DFT results

Formula & Symmetry & Case & Method & Remark & Result \\
\hline
ordered Hf$_{0.5}$Zr$_{0.5}$O$_{2}$ & Pc & Si$_\text{Hf}$–Ga$_\text{Hf}$, polar orthorhombic phase, Hf and Zr in alternate (001) planes, charge 0, spin 1/2, about C1 symmetry, nucleus: Si with 6 O at 1.74 to 1.91 Å, part of the defect, 1.74 Å from the atom with the most spin & PBEsol on HSE06 geometries & a lower, rearranged state exists; the isotropic part lacks core polarization & isotropic ²⁹Si hyperfine coupling a 27.7 MHz; axial ²⁹Si hyperfine coupling b (A∥ = a + 2b) -0.76 MHz \\
SiO$_{2}$/strained-Si$_{0.5}$Ge$_{0.5}$(001) (in-plane lattice constant of Si) & - & O atom (bonded to 3 Si at 1.76 to 1.87 Å; 2.6 Å from the defect's centre; 1.6 Å into the Si0.5Ge0.5 from the interface) at interstitial H (charge +1; 0.4 Å into the amorphous SiO2 from the interface) in a stack & HSE06 ΔSCF & atoms' shifts narrowly missed their lab check; one small model of the interface; the alloy is an ordered stand-in; includes a wider rearrangement of the stack; includes this model's interface dipole & core-level O 1s binding-energy shift (relative to the mean line inside the amorphous SiO2 without the defect) 0.50 eV \\